Simulation summary

Within r2SCAN, the (001) surface plane of FeB-type TiSi (Pnma, No. 62) (19.9 Å thin film) is found to have a workfunction of 4.12 eV.
Sb substituting for Ti in a sheet of TiS2 (1 in 12) was studied in LDA (remark: doubtful), where its substitution energy equals 4.07 eV.
Within HSE06@PBE, β-Ge3N4 (P6_3/m, No. 176) is found to have a computed smallest direct gap of 3.631 eV.
The (010) surface plane of In3P2As (Imm2, No. 44) (6.3 Å thin film) was studied in HSE06@PBE, where its EA equals 4.35 eV.
Within PBE, the (11-20) surface of SrPbF4 (R-3m) (8.3 Å film) (remark: doubtful: it includes the strain energy of another functional's geometry) is found to have a surface formation energy of 0.33 J m⁻².
The (100) surface plane of B2Te5 (I4/m, No. 87) (16.0 Å thin film) was studied in PBEsol, where its EA equals 4.42 eV.
Within r2SCAN, the (100) surface of IrAgSi2 (Pmn21) (7.1 Å film) is found to have a near-Fermi-level density of states (DOS, window half-width ≈ 0.2 eV) of 0.218 states/eV per atom.
The (11-20) surface plane of Al2AsSb (R3m, No. 160) (10.6 Å thin film) was studied in PBEsol, where its E_vac − E_VBM equals 5.01 eV.
Within PBEsol, FeNiTi2O6 (R3, No. 146) (remark: doubtful) is found to have a near-Fermi-level density of states (DOS, window half-width ≈ 0.4 eV) of 0.417 states/eV per atom and a DOS spin polarization near E_F of -99.64 %.
Within PBE, NbWTe4 (Cm, No. 8) (remark: doubtful: it includes the strain energy of another functional's geometry) is found to have a formation energy per atom of -0.14 eV/atom.
A free-standing 2D crystal of ZrSnS4 (P2/m, No. 10) (number of layers: 1) was studied in LDA, where its E_vac − E_VBM equals 6.64 eV.
Within RPBE, the (11-20) surface plane of Si2GeSn (P3m1, No. 156) (8.1-Å-thick slab passivated with hydrogen) is found to have a computed band gap of 1.43 eV.
Phosphorus at the silicon position (site 2 of 3) in Si5C (I-4m2, No. 119) (1-in-45 replacement) was studied in PBEsol, where its near-Fermi-level density of states (DOS, window half-width ≈ 0.4 eV) equals 0.131 states/eV per atom.
Aluminum at the silicon position in GeSiO4 (C2, No. 5) (1-in-6 replacement) was studied in PBEsol, where its lattice parameter along the a axis equals 9.017 Å, its lattice constant b equals 5.096 Å, its c-axis length equals 8.466 Å, its average distance from the impurity site to the 4 nearest atoms equals 1.739 Å and its relative change in mean atomic volume equals 2.762 %.
A neutral potassium vacancy defect (site 2 of 2) in K2WO4 (C2/m, No. 12) (pure-element reservoirs, 28-atom supercell) was studied in PBEsol, where its defect formation enthalpy ΔH_f equals 5.20 eV.
Within PBE+D3(BJ), Nb substituting for Mo in WMoSe4 (P-6m2) (under -1.2% of biaxial strain in the (0001) plane, 1 in 4) is found to have a substitution energy of -0.32 eV.
Within PBE, a neutral O interstitial in rhombohedral Sb (R-3m) (32-atom cell) is found to have a near-Fermi-level density of states (DOS, window half-width ≈ 0.4 eV) of 0.231 states/eV per atom.
A free-standing 2D crystal of As4S2OSe3 was studied in LDA (remark: doubtful), where its E_vac − E_VBM equals 5.44 eV.
A free-standing 2D crystal of ZrSnSe3S was studied in LDA, where its workfunction equals 6.18 eV.
Within r2SCAN, the (101) surface plane of LaMn2Si2 (I4/mmm, No. 139) (7.4 Å thin film) is found to have a workfunction of 4.36 eV.
The (10-10) surface of NiFe (R-3m) (3.6 Å film) was studied in PBE, where its workfunction equals 4.16 eV.
The (110) surface of stishovite (SiO2) (P42/mnm) (5.9 Å film) was studied in r2SCAN+D4, where its EA equals 3.49 eV. In experiments on SiO2 (phase not stated), the electron affinity is 0.9 eV.
Silicon at the bismuth position in BiSbBr6 (R3, No. 146) (1-in-4 replacement) was studied in PBE+D3(BJ), where its lattice parameter along the a axis equals 6.986 Å, its c-axis length equals 19.08 Å, its average distance from the impurity site to the 6 nearest atoms equals 2.576 Å and its relative change in mean atomic volume equals -2.458 %.
Ag2AlInO4 (P-31m, No. 162) was studied in MACE-MPA-0 (machine-learned potential), where its v_t (polycrystal) equals 2.833 km/s and its Debye temperature derived from elastic moduli equals 399.3 K.
Within B3LYP, In2Ga2AlAs5 (Cm, No. 8) is found to have a computed maximum gap around the Fermi energy of 1.025 eV and a computed ε(lowest unoccupied) − ε(highest occupied) of 1.025 eV.
L11 NiCu (R-3m, No. 166) was studied in r2SCAN, where its average electron speed at the Fermi level equals 3.707 10⁵ m/s.
Within MACE-MPA-0 (machine-learned potential), the (010) surface plane of TiW (Cmmm, No. 65) (9.0 Å thin film) is found to have a surface formation energy of 2.22 J m⁻².
Mg3ZnSi4O12 (C2) was studied in PBEsol, where its Debye temperature derived from elastic moduli equals 608.5 K.
The (101) surface plane of PtS (P4_2/mmc, No. 131) (9.2 Å thin film) was studied in RPBE, where its computed smallest direct gap equals 0.582 eV. Experiment gives bulk PtS (tetragonal, B17, P42/mmc) an optical gap of 0.8 eV (polycrystal).
TiWTaC3 (Imm2, No. 44) was studied in PBE, where its near-Fermi-level density of states (DOS, window half-width ≈ 0.4 eV) equals 0.354 states/eV per atom.
Within HSE06@PBE, the (001) surface plane of rutile HfO2 (14.6 Å thin film) is found to have a computed band gap of 5.17 eV. When bulk HfO2 (monoclinic, P21/c) is measured, the band gap is 6.0 eV (approximate).
Within r2SCAN, a free-standing 2D crystal of BiInI2Br4 (P1, No. 1) (2 layers thick) is found to have a computed smallest direct gap of 2.552 eV.